Crystal  System  Functional  Remark  Single-point removal energy of neutral SiH with no geometry optimization [eV]
Si(100)-(2×1), with one NH2 and one H on each dimer, and every NH2 on the same side of the row  recoil ejection of SiH from the surface, kick along the outward normal to the group SiH as a whole, which has 3 Si-Si bonds to the surface and whose Si lies 2.28 Å below the highest atom, 1.18 nm² cell at 0 K  HSE06 on r2SCAN geometries  the same calculation in r2SCAN missed its lab check on differences between elements' cohesive energies  7.11